DFT results

Formula	Space group	Method	Average volume per atom [A^3/atom]
MgHgCd₂Te₄	Pmm2	HISS	34
CsIBr₂ (cesium dibromoiodide)	P6₃/mmc	DFT (LDA)	55